compound	symmetry	system	theory	remark	result
HfLaNO2	Imma, orthorhombic	-	r²SCAN	-	orientationally averaged effective hole mass (harmonic average) 0.526 mₑ; ΔE relative to Pmma -67.98 meV atom⁻¹
CdHgCs4Te2	R-3m, rhombohedral	+2% biaxial strain parallel to (0001)	GGA-PBE	doubtful	orientationally averaged effective hole mass (harmonic average) 0.890 mₑ
ReMo2NbS8	-	two-dimensional structure	GGA-PBE	-	orientationally averaged effective hole mass (harmonic average) 3.394 mₑ
Zn2Cd4SeTe5	Pmm2	+2.4% biaxial strain in the (010) plane	r²SCAN	-	orientationally averaged effective hole mass (harmonic average) 0.216 mₑ; strain energy per atom 8.233 meV atom⁻¹; average in-plane normal stress (+ tensile, − compressive) 1.826 GPa